Calculated properties

PBEsol on r2SCAN+rVV10 geometries gives a freestanding (112)-oriented tetragonal ZrO2 (P42/nmc) thin film with a thickness of 8 cation layers (indices referred to a 3.6 × 3.6 × 5.2 Å cell, 1 × (2 N substituting for 3 O) per 37 Å² surface cell on each side) (remark: not checked against measurements; it may have no barrier to the lower form; only metastable) a γ_surf (mean of both faces, relative to the crystal and free NH3 and H2O at 0 K) of 3.25 J m⁻², an energy measured from bulk monoclinic (P21/c) and reservoirs of free NH3 and H2O at 0 K of 1015.1 meV per cation, a reaction energy per 3 O replaced by 2 N in the bare film, consuming NH3 and releasing H2O (negative if favorable) of 3.821 eV and a vacuum-level difference ΔE_vac between the two sides (absolute value) of 0.15 eV.

PBEsol on r2SCAN+rVV10 geometries gives an isolated slab with 6 metal-atom layers built from bulk P21/c Hf0.5Zr0.5O2 in the (100) orientation (Hf and Zr on alternate atomic planes, top and bottom surfaces each with 2 × (2 F in place of one O) per 27 Å² cell) (remark: not checked against measurements) a γ_surf (mean of both faces, relative to the crystal and free HF and H2O at 0 K) of -0.76 J m⁻², an energy measured from bulk monoclinic (P21/c) and reservoirs of free HF and H2O at 0 K of -216.7 meV per cation, an E(products) − E(reactants) per O replaced by 2 F when the clean slab reacts with HF and liberates H2O of -2.103 eV and a vacuum-level difference ΔE_vac between the two sides (absolute value) of 0.00 eV.

PBEsol on r2SCAN+rVV10 geometries predicts that an isolated slab with 6 metal-atom layers built from bulk P21/c HfO2 in the (010) orientation (Cl substituted for O at 2 Cl per O, 1 O replaced per 26 Å² on each face) (remark: not checked against measurements) has a γ_surf (mean of both faces, relative to the crystal and free HCl and H2O at 0 K) of 1.17 J m⁻², an energy measured from bulk monoclinic (P21/c) and reservoirs of free HCl and H2O at 0 K of 320.0 meV per cation, an E(products) − E(reactants) per O replaced by 2 Cl when the clean slab reacts with HCl and liberates H2O of -0.511 eV and a vacuum-level difference ΔE_vac between the two sides (absolute value) of 0.01 eV.

PBEsol on r2SCAN+rVV10 geometries predicts that a freestanding (100) film of orthorhombic TiO2 (brookite, space group Pbca) with a thickness of 6 cation layers (O exchanged for NH on both surfaces at 1 per 28 Å² each, indexed to lattice parameters 9.2, 5.4 and 5.1 Å) (remark: not checked against measurements) has a γ_surf (mean of both faces, relative to the crystal and free NH3 and H2O at 0 K) of 1.64 J m⁻² and an E_sub per O replaced by NH (referenced to the clean slab, NH3 consumed, H2O formed, negative if favored) of 1.099 eV.